Task: estimate the r2SCAN+rVV10 result for SrSnSb2 (space group I4/mcm).
Answer: unscreened plasma energy of free electrons 1.74 eV, lowest plasmon 13.50 eV, interband onset 0.56 eV, sunlight absorbed by an opaque piece 54 %, daylight through a 10 nm film 20 % and width of hyperbolic range 0.00 eV

Q: What does r2SCAN+rVV10 give for C13H7F4N (space group Pc)?
A: The energy above hull is 363 meV/atom, the cohesive energy is 5.29 eV/atom and the density is 1.68 g/cm³.

Task: estimate the r2SCAN+rVV10 result for CsGdMnSe3 (space group Cmcm).
Answer: mean electron mass 3.40 electron masses

Q: What does r2SCAN+rVV10 shifted to the HSE06 gap give for CaGa2Br6 (space group R3)?
A: The refractive index at long wavelengths is 1.90, the electronic permittivity is 3.62, the refractive index at 589 nm is 1.96, the birefringence at long wavelengths is 0.040, the birefringence at 589 nm is 0.029 and the Abbe number is 22.

Task: estimate the r2SCAN+U shifted to the HSE06 gap result for KBaUCl6 (space group P-31c).
Answer: refractive index at long wavelengths 1.65, electronic permittivity 2.71, refractive index at 589 nm 1.68, birefringence at long wavelengths 0.038, birefringence at 589 nm 0.042 and Abbe number 22

Task: estimate the r2SCAN result for Mg3VIr4 (space group P4/mmm).
Answer: mean interband ε2 from 800 to 2500 nm 26

Task: estimate the r2SCAN with spin–orbit coupling result for AgGaAl4S8 (space group P-42m).
Answer: valence spin splitting 0.00 meV and conduction spin splitting 0.00 meV

Task: estimate the r2SCAN result for ScCoGe2 (space group Pbam).
Answer: magnetisation 0.036 T and spin polarisation at Fermi level 5 %

Task: estimate the r2SCAN+rVV10 result for Ba6Bi3O2 (space group I4/mmm).
Answer: interband ε2 (3 eV) 6.3 and interband ε2 (5 eV) 6.2

Q: What does r2SCAN+rVV10 give for K2LaUS4 (space group P2/m)?
A: The mean Bader charge (K) is 0.80 e, the mean Bader charge (La) is 1.89 e, the mean Bader charge (U) is 1.94 e and the mean Bader charge (S) is -1.36 e.

Task: estimate the r2SCAN result for AgCoS2 (space group P63/mmc).
Answer: field gradient Vzz (S) 3.15 ×10²¹ V/m², field gradient's asymmetry (S) 0.00, quadrupole coupling size (S) 5.29 MHz and highest NQR line (S) 2.65 MHz

Task: estimate the r2SCAN+U+rVV10 result for Tl2WOF5 (space group I4mm).
Answer: volume 17.5 Å³ per atom